First-principles data

With transition-state theory with Eckart tunneling on PBE0-D3(BJ)//ωB97X-D3(BJ), we obtain for the gas-phase conversion of IrClF5 to IrCl2F4 via protonolysis by HCl with release of HF (remark: the same calculation in ωB97M-V missed its lab check on rates; one step's saddle wasn't found in DFT; strong spin-orbit coupling is left out) a log10 of the high-pressure-limit rate constant (cm³ molecule⁻¹ s⁻¹) at 100 °C of -24.6, a log10 of the high-pressure-limit rate constant (cm³ molecule⁻¹ s⁻¹) at 200 °C of -21.9, a log10 of the high-pressure-limit rate constant (cm³ molecule⁻¹ s⁻¹) at 300 °C of -20.2 and a log10 of the high-pressure-limit rate constant (cm³ molecule⁻¹ s⁻¹) at 400 °C of -18.9.
Calculations on CH3C(CH)OH(a) → CH3C(CH)O(a) + H(a) on the Al-terminated (100) face of NiAl with RPBE//rev-vdW-DF2 yield a forward barrier Ea,fwd, referenced to the adsorbed reactant of 0.31 eV.